PBE0-D3(BJ)//ωB97X-D3(BJ) run on gas-phase ion-pair formation e⁻ + SnCl(NMe2) → SnCl⁻ + NMe2⁺ (rearranged) + e⁻ (remark: not checked against measurements) finished: thermochemical threshold at 0 K = 7.18 eV
harmonic transition-state theory on RPBE//rev-vdW-DF2 run on TaF5* + Si* → TaF4* + SiF* on Si-terminated TaSi2(10-12) with a Si precoverage of 11.8 per nm², in-plane cell area 1.53 nm² (remark: the surface itself rearranges; the barrier may be too low, as DFT didn't follow the whole path; DFT didn't follow the whole path; may be too fast, as any rise to the separated fragments isn't counted) finished: log10 k_fwd (s⁻¹ per site, unit coverages) at 200 °C = 2.5, log10 k_fwd (s⁻¹ per site, unit coverages) at 300 °C = 4.2, log10 k_fwd (s⁻¹ per site, unit coverages) at 400 °C = 5.5
ωB97M-V/SMD//B3LYP-D4 with no outer waters run on the aqueous conversion of [Ru(C2H6NO)(C2H7NO)(H2O)2]²⁺ (octahedral, doublet, ligand bound by 1 alcohol O, 1 alcohol OH and 2 amine N, protonated at coordinated alcohol O) to [Ru(C2H6NO)(C2H7NO)(H2O)3]²⁺ (octahedral, doublet, ligand bound by 1 alcohol O and 2 amine N, protonated at alcohol O), balanced by liquid water; ligand, in any protonation state: ethanolamine (remark: not checked against measurements) finished: standard Gibbs free energy change at 25 °C = 26.3 kJ mol⁻¹
r2SCAN+rVV10 run on pristine Mo(110), band of the antisymmetric C-H stretch of CH3 bonded to Mo and Si (2 modes per cell) at the reacting site before the step F* + SiMe3* → SiMe3F (earlier: SiMe3F dissociates at its bond to F), in-plane cell area of 1.1 nm² finished: mean internuclear distance r of the bonds taking part in the stretch = 1.094 Å, Cartesian IFC between the bonded atoms in the bond direction = 30.3 eV/Å²
RPBE//r2SCAN+rVV10 run on Cl-covered Rh(111) at a coverage of 8.0 Cl atoms/nm², starting from the clean surface, removal of one surface atom as RhCl3(g), surface area of 0.75 nm² per cell (remark: not checked against measurements; an upper bound; r2SCAN+rVV10's magnetism here may be an artefact) finished: E_rem, lowest value among the sites found, any ligands sourced from the surface = 2.82 eV
HSE run on amorphous SnO2 containing an H_i defect, simulation cell of 156 atoms, sample ID 5 (remark: a learned potential made the glass; not checked against measurements; the RPA puts such levels lower in energy) finished: E_CBM − ε(+1/-1) for the lowest-energy site at each q (hydride only at q = -1) = -1.34 eV, E_C − ε(+1/-1) with each charge state at its lowest-energy site = -0.69 eV
rev-vdW-DF2//r2SCAN+rVV10 run on bare bixbyite Y2O3(111) surface, reaction YCl3* + THF(g) → YCl3(THF)* at a top Y atom (originally bonded to 5 O), surface area of 1.94 nm² per cell (remark: not checked against measurements; a state may be metastable) finished: ΔE_rxn for the ligand-uptake step = -0.39 eV
r2SCAN on r2SCAN+rVV10 geometries run on Si3N4 (amorphous, 4.3 NH2 + 4.3 NH per nm²), C atom (in a molecule with no bond to the surface; bonded to 3 H and C) of intact adsorbed EtOH, adsorption density 0.86 nm⁻² (remark: one small patch, and a learned potential made the glass; the surface is metastable, as it has a lower form) finished: ground-state q_Bader(C) = 0.02 e, QTAIM charge of C in the presence of the core hole, including the hole's charge = -1.10 e, ΔN_Bader of the adsorbate (core-hole state minus ground state, overestimates charge transfer) = 0.07
HISS run on Ga on Si's site near the interface of amorphous SiO2 on amorphous InGaZnO4 (model 2), 0.6 Å deep in the a-SiO2 layer measured from interface 1, bonded to 4 O (remark: one site in one model; the same calculation in HSE06 missed its lab check) finished: trap energy E_T − E_V for the 0/-1 transition, with respect to the a-InGaZnO4 valence band = 1.37 eV
r²SCAN run on amorphous In-Zn mixed oxide with a molar In-to-Zn ratio of 5:1, O atom (bonded to 3 In; to 4 In without the defect; 2.70 Å from the defect) at an O vacancy holding two H (charge +2; as one H on metal and a hydroxyl; the missing O was bonded to 2 In and 1 Zn; nearest metals Zn at 1.9 Å, In at 2.3 Å, In at 2.5 Å, Zn at 2.7 Å and In at 3.4 Å) (remark: such values missed their lab check; a learned potential made the glass) finished: ¹⁷O C_Q = 5.70 MHz, asymmetry parameter of the nuclear quadrupole interaction = 0.24
r2SCAN+rVV10 run on hydroxylated (101) face of α-cristobalite SiO2 with 4.9 OH nm⁻² present as single silanols, band of the O-H stretch of hydrogen-bonded OH bonded to Si (one mode per cell) at the reacting site after the step O-HfCl3* + H2O2 → O-HfCl2(OOH)* + HCl (earlier: HfCl4 binds at O-H and loses Cl as HCl), in-plane cell area of 1.6 nm² (remark: such values missed their lab check in r2SCAN+rVV10; the product may have lower forms; rough for a hydrogen-bonded group) finished: Morse-corrected vibrational frequency = 3328 cm⁻¹
transition-state theory on PBEsol with r2SCAN+rVV10's prefactor run on individual Ti atom on the (100) surface of W (remark: the same calculation in r2SCAN+rVV10 missed its lab check on barriers) finished: per-path rate constant for hopping in the direction with the second-lowest barrier at 25 °C = 2.4e-08 s⁻¹, per-path rate constant for hopping in the direction with the second-lowest barrier at 100 °C = 0.00028 s⁻¹, per-path rate constant for hopping in the direction with the second-lowest barrier at 250 °C = 12 s⁻¹, per-path rate constant for hopping in the direction with the second-lowest barrier at 400 °C = 4500 s⁻¹
rev-vdW-DF2 run on clean niobium (110) surface, ordered monolayer of the carboxylic acid C11H5F17O2 (R-COOH → RCOO* + ½ H2, R = 1H,1H,2H,2H-perfluorodecyl), coverage 3.72 molecules nm⁻², 2 per surface cell (remark: not checked against measurements) finished: Φ_bare = 4.68 eV
HSE run on O-deficient site (V_O) with added N close to the a-ZrO2/a-Al2O3 interface, d_int = 0.1 Å (in a-Al2O3, from interface #1) (remark: one site in one model) finished: net spin magnetic moment in charge state +1 = 0.00 μ_B, closest-neighbor bond length of the N atom, to O, charge state +1 = 1.502 Å, atomic charge of N in the intrinsic atomic orbital basis, charge state +1 = -0.61 e
r2SCAN on HSE06 geometries run on BN (space group F-43m), Mg on B's site next to interstitial H, charge -1, spin 1/2, about C3v symmetry, nucleus: N with 4 B at 1.56 to 1.57 Å, 3.09 Å from the atom with the most spin (remark: this charge is never the stable one; in a test radical the isotropic part was over 25% off the all-electron value) finished: isotropic part of the nitrogen-14 hyperfine tensor = 5.58 MHz, ¹⁴N dipolar HFCC A_dip (A∥ = A_iso + 2A_dip) = 0.18 MHz
rev-vdW-DF2 run on Ni 3-mer on Si(111) with a complete CH3 termination of one CH3 on every top Si atom, best structure from the search, no reaction with the substrate (remark: the same calculation in r2SCAN+rVV10 missed its lab check; an atom lies within the surface; may include a change of the surface itself; the lowest form lies wholly beneath the top layer; a much lower form may have been missed; the flat form isn't level) finished: reaction energy for cluster(N) → cluster(N−1) + isolated adatom, all adsorbed = 0.43 eV